First-principles data

Within DFT-r2SCAN, a Ga atom (neighbours O at 1.82, 1.86 and 1.88 Å; nearest metal In at 2.97 Å; 3.99 Å from the defect) with the most spin in its sphere at an O vacancy (charge +1; the missing O was bonded to 1 Ga and 2 Zn; nearest metals Ga at 1.8 Å, Zn at 1.9 Å, Zn at 2.2 Å, Zn at 3.2 Å and Zn at 3.5 Å) in low-density a-InGaZnO4 model with ρ = 5.53 g·cm⁻³ (remark: a learned potential made the glass; this form is never the stable one in HSE06) is found to have a spin-up minus spin-down s-electron count in the atomic PAW sphere of 0.084 electrons, a n_p↑ − n_p↓ within the atomic PAW sphere of 0.088 electrons and an atomic d spin population ρ_d within the PAW radius of 0.012 electrons.